{"compound": "bimolecular oxidative-addition reaction between Ru(CO)3(g) and Si2H6(g) producing Ru(SiH3)2(CO)3(g)", "method": "r²SCAN-D4//ωB97X-D3(BJ)", "remark": "the same calculation in ωB97M-V missed its lab check on transition metals' reaction enthalpies", "reaction enthalpy at 298 K [kJ/mol]": -197.4}